DFT results

With r2SCAN+U, we obtain for BiMg2MnO6 (space group P1) a density of 6.08 g/cm³ and an energy above competing phases of 106 meV/atom.

With r²SCAN, we obtain for Sr3ZnIn (space group Cmcm, #63) a density of 4.05 g/cm³, an energy above competing phases of 40 meV/atom, a cohesive energy of 2.16 eV/atom and a states at Fermi level of 0.69 per eV per atom.

With r²SCAN, we obtain for Sb2AsTe (space group R-3m) a density of 6.68 g/cm³, an energy above competing phases of 119 meV/atom, a cohesive energy of 2.48 eV/atom and a states at Fermi level of 0.64 per eV per atom.

Calculations on monoclinic LaTaO4 with r²SCAN yield a density of 7.78 g/cm³, an energy above competing phases of -54 meV/atom and a cohesive energy of 7.40 eV/atom.

With r2SCAN+rVV10, we obtain for ordered Hg0.75Cd0.25Te (space group P-43m, #215) a density of 7.32 g/cm³, an energy above competing phases of 4 meV/atom and a cohesive energy of 1.94 eV/atom.

With r2SCAN+rVV10, we obtain for HgCdTeSe (space group R3m) a density of 6.83 g/cm³, an energy above competing phases of 41 meV/atom, a cohesive energy of 2.22 eV/atom and a states at Fermi level of 0.00 per eV per atom.

Calculations on SbAsSe3 (space group P2_1/c, #14) with r2SCAN+rVV10 yield a density of 5.22 g/cm³, an energy above competing phases of 18 meV/atom and a cohesive energy of 2.97 eV/atom.

Calculations on K2Cd3GeP4 (space group Cm, #8) with HSE yield a density of 4.00 g/cm³ and an energy above competing phases of 44 meV/atom.